Calculated properties

Formula, Space group, Method, Result
Ba3Ag4, "Immm, no. 71", r²SCAN+rVV10, ΔEf -0.24 eV atom⁻¹
Rb3Sr2TaO6, C2/m, r²SCAN+rVV10, crystallographic density Dx 5.72 g cm⁻³; energy above the lowest-energy combination of other phases 2 meV/atom; E_coh 5.30 eV atom⁻¹
NaBaBiWO6, "P21/m, no. 11", r2SCAN, cell volume per atom 15.7 Å³/atom
CsThAgPo3, P21/m, r²SCAN+rVV10, net spin moment 0.00 μB per atom
ordered Hg0.25Cd0.75Te0.25Se0.75, "R3m, no. 160", r²SCAN+rVV10, net spin moment 0.00 μB per atom
Hf2ZrOs4Ir2Al2Si(11-21) surface, "P-3m1, no. 164", r2SCAN, specific surface energy 2.69 J/m²
W2Pb(001) surface, "I4/mmm, no. 139", r2SCAN, work function Φ 4.49 eV
Be6BPO4N4, "Pmn21, no. 31", r²SCAN+rVV10, crystallographic density Dx 3.19 g cm⁻³; energy above the lowest-energy combination of other phases 28 meV/atom; E_coh 6.10 eV atom⁻¹